formula  space group  case  theory  result  measured
monoclinic LaYSc2O6  Pm  -  DFT-PBE  cell parameter a 6.163 Å; b-axis lattice constant 3.639 Å; length of lattice vector c 6.199 Å; calculated density 4.955 g/cc; mean nearest-neighbor separation 2.129 Å; β angle of the conventional unit cell 94.15 deg  -
geikielite (MgTiO3)  R-3  -1% biaxial strain in the (0001) plane  DFT-PBEsol  calculated Eg (direct) 3.579 eV  unstrained MgTiO3 (geikielite, R-3): band gap = 3.7 eV
fluorite-type SiO2  Fm-3m  -  DFT-PBE  ΔE relative to P3221 1262 meV/atom  -
trigonal ordered HfS0.5Se1.5  P3m1  +1% biaxial strain in the (0001) plane  MACE-MPA-0+D3(BJ) (machine-learned potential)  cell volume per atom 23.7 Å3/atom  -
hexagonal BiTaSe4  P-6m2  +3% biaxial strain in the (0001) plane, other dimensions held  PBE+D3(BJ)  mean nearest-neighbor separation 2.774 Å; minimum first-shell coordination distance d_min of Se 2.659 Å; first-shell Se bond distance (max.) 2.889 Å  -
orthorhombic LaNiIn2  Cmmm  +2.25% shear strain between [001] and [100]  DFT (LDA)  electronic density of states near the Fermi level (within about 0.2 eV) 0.705 states/eV per atom  -
orthorhombic Li2CoCl4  Cmmm  +1.5% uniaxial strain along [010]  SevenNet-l3i5 (machine-learned potential)  cell volume per atom 19.5 Å3/atom  -
Sc3Ga2AlN6  Cm  at 12 GPa  PET-OMat-S (machine-learned potential)  cell volume per atom 11.7 Å3/atom  -
tetragonal CaSc2Si2  P4mm  -  GW (G₀W₀@PBE)  calculated E_gap 0.72 eV  -
Na3As-type Li3P  -  -  DFT-PBEsol  total (electronic + ionic) dielectric constant 11.6  -
monoclinic Bi2Sb2As3Br3  Cm  -2.4% uniaxial strain along [010]  PBE+D3(BJ)  first-shell Bi bond distance (max.) 2.987 Å; average lateral strain 0.958 %  -
orthorhombic ordered Hf0.25Zr0.75O2  C222  -  MACE-MPA-0 (machine-learned potential)  lowest ω_opt(Γ) (< 0 if imaginary) 103.7 cm-1  -